Nb$_{10}$CoIr (C2/m, No. 12) by optB88-vdW (remark: doubtful: it includes the strain energy of another functional's geometry) → enthalpy of mixing ΔH$_{mix}$ from the Cmmm end members Nb$_{5}$Ir and Nb$_{5}$Co -1.447 meV per atom